With r²SCAN+rVV10 with HSE06 band edges, we obtain for a hexagonal InN(10-10)/orthorhombic InS(101) stack a hole barrier from InN into InS of -1.14 eV and an electron barrier from InS into InN of -2.34 eV.
Calculations on a hexagonal ZnO(11-20)/orthorhombic LaYO<sub>3</sub>(110) stack with r²SCAN+rVV10 with HSE06 band edges yield a hole barrier from ZnO into LaYO<sub>3</sub> of -0.0650 eV and an electron barrier from LaYO<sub>3</sub> into ZnO of -3.90 eV.
With r²SCAN+rVV10 with HSE06 band edges, we obtain for a cubic Li<sub>2</sub>S(111)/cubic GaAs(111)A stack, lattice match 3 a hole barrier from Li<sub>2</sub>S into GaAs of -2.19 eV and an electron barrier from GaAs into Li<sub>2</sub>S of 0.833 eV.
With r²SCAN+rVV10 with HSE06 band edges, we obtain for a cubic ZnS(110)/tetragonal Cu<sub>2</sub>CdSnS<sub>4</sub>(001) stack a hole barrier from ZnS into Cu<sub>2</sub>CdSnS<sub>4</sub> of -1.62 eV and an electron barrier from Cu<sub>2</sub>CdSnS<sub>4</sub> into ZnS of 0.715 eV.